Calculated properties

compound & system & theory & remark & Gibbs free energy of reaction at 25 °C with the byproduct released to the gas phase and each gas at 1 bar [eV] & Gibbs free energy of reaction at 400 °C with the byproduct released to the gas phase and each gas at 1 bar [eV] & Gibbs free energy of reaction at 900 °C with the byproduct released to the gas phase and each gas at 1 bar [eV] \\
\hline
Si$_{40}$C$_{44}$H$_{60}$ model of a-SiC:H at 42 at% H & reaction Si-CH3 + H2O → Si-OH + CH4 of one molecule with one Si-CH3 bond, for cleavage of one typical 1.88 Å bond between the attacked Si center with 1 H and 3 C ligands and a leaving C connected to 3 H and 1 Si at 109, 111 and 115 degrees to that bond & r2SCAN+rVV10 & this method missed its lab check on reaction energies; the glass is a bond-switching model & -1.28 & -1.24 & -1.18 \\
SiO$_2$ (amorphous, Si:OH = 6:1, model formula Si$_{36}$O$_{75}$H$_6$) & reaction Si-OH + HCl → Si-Cl + H2O of one molecule with one Si-OH bond, single typical site, bond length 1.62 Å, target Si coordination: 4 O, leaving O coordination: 1 H and 1 Si, angle to the bond at O: 122° & r2SCAN+rVV10 & this method missed its lab check on reaction energies; the glass is a bond-switching model & 0.40 & 0.38 & 0.37 \\